compound & symmetry & system & theory & result \\
\hline
Zn3Ir & Pm-3m & (111)-oriented surface & DFT-r2SCAN & E_vac − EF 4.8 eV \\
hexagonal tantalum disilicide & - & dilute limit of Rh doping & DFT-r2SCAN & E_sol(Rh_Si) 0.52 eV; enthalpy of solution of Rh substituting for Si at the solubility limit 2.03 eV; ΔV per Rh-for-Si substitution 4.3 Å3; binding energy E_bind of the Rh–vacancy pair (Rh on the Si sublattice) 0.35 eV \\